Computed values

* a-InGaZnO4 (low density, 5.53 g/cc), O atom (bonded to 1 In, 1 Ga and 1 Zn; 3.29 Å from the defect) at interstitial H (charge +1; as a hydroxyl; nearest metals Zn at 2.6 Å, In at 2.7 Å, In at 2.8 Å, Ga at 3.2 Å and Ga at 3.2 Å): LAK on r²SCAN geometries (remark: such values missed their lab check; a learned potential made the glass; includes a lasting rearrangement of the glass) C_Q(¹⁷O) 3.33 MHz